Computed values

VHf2TaC4 (space group R-3m), neutral V vacancy, 32-atom cell, from the pure elements
functional: hybrid DFT (HSE06)
remark: doubtful: it includes the strain energy of another functional's geometry
formation energy: 7.04 eV

NbVNi12In2 (space group I4/mmm)
functional: WC
remark: doubtful: it includes the strain energy of another functional's geometry
energy of mixing ΔE<sub>mix</sub> (reference states: VNi<sub>6</sub>In and NbNi<sub>6</sub>In, both in space group P4/mmm): 3.581 meV atom⁻¹

Pt5Pd3 (space group R-3m), neutral Pd vacancy, 32-atom cell
functional: vdW-DF-C09
D(E) averaged from about 0.4 eV below to about 0.4 eV above E<sub>F</sub>: 1.561 states/eV per atom

KMnCl3 (space group P4/mbm)
functional: DFT (r2SCAN)
remark: not the ground state
incompressibility: 37 GPa

(010)-oriented O<sub>4</sub>TaTi surface (space group P2/c), 16.9 Å film
functional: hybrid DFT (HSE06)
valence band maximum below the vacuum level: 5.17 eV

GePdPt<sub>2</sub> (space group Fmmm)
functional: hybrid DFT (HSE06)
D(E) averaged from about 0.4 eV below to about 0.4 eV above E<sub>F</sub>: 0.212 states/eV per atom

LaPO4 (space group P21/c), neutral H interstitial, 24-atom cell, from the pure elements
functional: hybrid DFT (HSE06)
remark: doubtful: it includes the strain energy of another functional's geometry
formation energy: 3.62 eV

CaWO4 (space group P2/c), neutral W vacancy, 24-atom cell, from the pure elements
functional: DFT-PBEsol
formation energy: 12.31 eV

Fe<sub>2</sub>MoV (space group P4/mmm)
functional: DFT-PBEsol
atomic volume: 12.0 Å^3/atom

La<sub>2</sub>Pd<sub>4</sub>ScSi<sub>3</sub> (space group P-4m2), neutral V<sub>Pd</sub> (site 3 of 3), 30-atom cell, from the pure elements
functional: DFT (r2SCAN)
formation energy: 2.18 eV

Al<sub>2</sub>NiTi (space group P3m1), neutral Ni<sub>Al</sub> (12-fold site), 36-atom cell
functional: DFT (r2SCAN)
mean outward relaxation of the nearest neighbours around the defect: -0.063 Å
largest displacement of a host atom: 0.098 Å

PtS<sub>5</sub>Se<sub>3</sub>Sn<sub>3</sub> (space group Pm)
functional: r²SCAN+D3(BJ)
lattice parameter along the a axis: 6.383 Å
b: 3.698 Å
lattice constant c: 11.86 Å

Ge<sub>5</sub>Sn (space group Cm), In<sub>Sn</sub>, 1 in 6
functional: hybrid DFT (HSE06)
remark: doubtful: it includes the strain energy of another functional's geometry
substitution energy E<sub>sub</sub>: 0.43 eV

CrCu<sub>8</sub> (space group I4/mmm)
functional: MACE-MPA-0 (machine-learned potential)
remark: without LO-TO splitting
highest Γ-point phonon frequency: 213 1/cm

Nb2Fe (space group I4/mmm), (100) surface, 7.8 Å film
functional: hybrid DFT (HSE06)
calculated energy band gap: 0.00 eV

Br<sub>2</sub>Cs<sub>2</sub>ORb<sub>2</sub> (space group I4/mmm), neutral Li<sub>i</sub>, 35-atom cell, from the pure elements
functional: r²SCAN+D3(BJ)-ATM
remark: doubtful: it includes the strain energy of another functional's geometry
formation energy: 0.74 eV

Pt<sub>2</sub>Sn<sub>3</sub> (space group P6<sub>3</sub>/mmc), Rh<sub>Pt</sub>, 8.33% Rh
functional: DFT (r2SCAN)
remark: doubtful
D(E) averaged from about 0.4 eV below to about 0.4 eV above E<sub>F</sub>: 0.279 states/eV per atom

2H-TaSe2 (space group P63/mmc), Pb substituting for Ta, 25% Pb
functional: r²SCAN+D3(BJ)
D(E) averaged from about 0.4 eV below to about 0.4 eV above E<sub>F</sub>: 0.671 states/eV per atom

Ba<sub>4</sub>GeI<sub>2</sub>Te (space group P2/m)
functional: DFT-PBEsol
incompressibility: 22 GPa

(110)-oriented Au<sub>4</sub>Nb surface (space group I4/m), 4.5 Å film
functional: vdW-DF-C09
work function: 4.69 eV

(10-10)-oriented FeGa<sub>3</sub>Ge<sub>2</sub>La<sub>3</sub> surface (space group P-62m), 6.2 Å film
functional: N12
remark: doubtful: it includes the strain energy of another functional's geometry
E<sub>surf</sub>: 1.05 J/m²

chalcopyrite AlCuS<sub>2</sub> (space group I-42d), Fe<sub>Cu</sub>, 1 in 8
functional: DFT (r2SCAN)
lattice parameter along the a axis: 5.300 Å
lattice constant c: 10.47 Å
average distance from the impurity site to the 4 nearest atoms: 2.322 Å
relative change in volume per atom: 0.319 %

(101)-oriented AgRh<sub>2</sub>Y<sub>3</sub> surface (space group P4/mmm), 9.7 Å film
functional: DFT (r2SCAN)
E<sub>surf</sub>: 1.57 J/m²

Al<sub>3</sub>Ca<sub>2</sub>Si<sub>4</sub> (space group P2<sub>1</sub>)
functional: DFT (LDA)
D(E) averaged from about 0.4 eV below to about 0.4 eV above E<sub>F</sub>: 0.367 states/eV per atom